Compound, Space group, Theory, net magnetization [μ_B/atom]
Ga3Zn2Mg3, Cmcm, r²SCAN, 0.00
AlZnAsS, Pca21, r2SCANh, 0.00